{"compound": "B-niobium(V) oxide", "space_group": "C2/c", "method": "r2SCAN", "electron effective mass in a direction tilted 17 degrees from the a axis [m_0]": 0.68, "effective electron mass at 17° to the ab-plane normal [m_0]": 2.9, "electron effective mass along the b axis [m_0]": 3.5, "observed": "Nb2O5 (α): electron mass = 4 m_e (oxygen-deficient, n-type, Seebeck effect)"}
{"compound": "HfNiZn11", "space_group": "C2/m", "method": "r2SCAN", "mean atoms-in-molecules (AIM) basin volume for Hf [Å^3]": 16.1, "mean atoms-in-molecules (AIM) basin volume for Ni [Å^3]": 13.0, "mean atoms-in-molecules (AIM) basin volume for Zn [Å^3]": 14.0}
{"compound": "CGa2Ti6", "space_group": "P4/mmm", "method": "r2SCAN", "minimum Ti–C interatomic distance [Å]": 2.07, "nearest-neighbour spacing d(Ti–Ti) [Å]": 2.79, "minimum Ti–Ga interatomic distance [Å]": 2.86}
{"compound": "O12P3Sb2", "space_group": "R-3", "method": "r2SCAN", "hole effective mass in the ab plane [m_0]": 11, "hole effective mass along the c axis [m_0]": 26}
{"compound": "GeHfNi2", "space_group": "P63/mmc", "method": "r2SCAN", "elastic constant C11 [GPa]": 319, "elastic constant C12 [GPa]": 146, "elastic constant C13 [GPa]": 110, "elastic constant C33 [GPa]": 295, "elastic constant C44 [GPa]": 91.3}
{"compound": "AlB2Hf2Ru5", "space_group": "P4/mbm", "method": "r2SCAN", "C_abs/V of a small sphere in water (400–700 nm) [μm²/μm³]": 9.2, "C_abs/V of a small sphere in water (700–1350 nm) [μm²/μm³]": 7.2}
{"compound": "MgS6Sn2Tl2", "space_group": "C2/m", "method": "r2SCAN+rVV10", "electron mass 16° off the c-axis [m_0]": 0.35, "electron mass in a direction 16° away from the perpendicular to the b–c plane [m_0]": 0.40, "electron effective mass along the b axis [m_0]": 1.0}
{"compound": "Cd2F9NiTl3", "space_group": "P-3m1", "method": "r2SCAN+U", "volume per atom [Å³/atom]": 16}